DFT results

Formula; Symmetry; Method; Result
Ca2AlTaO6; No. 225; SevenNet-0+D3(BJ) (machine-learned potential); "arithmetic mean of the Voigt and Reuss shear moduli 100.5 GPa; Young's modulus (Voigt–Reuss–Hill average) 255.1 GPa; second-order elastic constant C11 325.2 GPa; second-order elastic constant C12 113.5 GPa; second-order elastic constant C44 97.08 GPa; Voigt-Reuss-Hill Poisson ratio ν_VRH 0.269"
Ge2SO3; No. 8; rVV10; "arithmetic mean of the Voigt and Reuss shear moduli 28.85 GPa; Young's modulus (Voigt–Reuss–Hill average) 73.80 GPa; max. Γ phonon freq. (computed cell) 570.5 cm^-1; excess enthalpy over a mechanical mixture of P63mc GeS2 and P63mc GeO2 107.3 meV atom⁻¹; Voigt-Reuss-Hill Poisson ratio ν_VRH 0.279"
NaCaAsO4; No. 82; SevenNet-l3i5 (machine-learned potential); "arithmetic mean of the Voigt and Reuss shear moduli 13.84 GPa; Young's modulus (Voigt–Reuss–Hill average) 36.65 GPa; second-order elastic constant C11 44.40 GPa; second-order elastic constant C12 26.60 GPa; second-order elastic constant C13 27.64 GPa; second-order elastic constant C33 65.97 GPa"
PbSnSTe; No. 11; PET-MAD-S 1.6 (machine-learned potential); "arithmetic mean of the Voigt and Reuss shear moduli 12.49 GPa; Young's modulus (Voigt–Reuss–Hill average) 31.64 GPa; Voigt-Reuss-Hill Poisson ratio ν_VRH 0.267; isotropic aggregate VP 2.443 km s⁻¹; vt (polycrystal) 1.378 km s⁻¹; elastic Debye temperature θD 145.8 K"
Ba2ZnGa; No. 123; PET-OMat-S (machine-learned potential); "arithmetic mean of the Voigt and Reuss shear moduli 13.73 GPa; Young's modulus (Voigt–Reuss–Hill average) 34.38 GPa; second-order elastic constant C11 43.65 GPa; second-order elastic constant C12 7.43 GPa; second-order elastic constant C13 17.23 GPa; second-order elastic constant C33 37.31 GPa"
AuLiCu2; No. 123; PET-OMAD-S (machine-learned potential); "arithmetic mean of the Voigt and Reuss shear moduli 45.77 GPa; Young's modulus (Voigt–Reuss–Hill average) 120.8 GPa; second-order elastic constant C11 140.5 GPa; second-order elastic constant C12 94.27 GPa; second-order elastic constant C13 91.25 GPa; second-order elastic constant C33 172.5 GPa"
CoCuAl2; Fm-3m; PET-OMat-S (machine-learned potential); "arithmetic mean of the Voigt and Reuss shear moduli 61.28 GPa; Young's modulus (Voigt–Reuss–Hill average) 161.1 GPa; second-order elastic constant C11 180.1 GPa; second-order elastic constant C12 127.5 GPa; second-order elastic constant C44 106.7 GPa; Voigt-Reuss-Hill Poisson ratio ν_VRH 0.315"
Mg4SeTe3; Cmmm; GGA-PBEsol; "arithmetic mean of the Voigt and Reuss shear moduli 34.98 GPa; Young's modulus (Voigt–Reuss–Hill average) 86.10 GPa; Voigt-Reuss-Hill Poisson ratio ν_VRH 0.231; isotropic aggregate VP 4.583 km s⁻¹; vt (polycrystal) 2.711 km s⁻¹"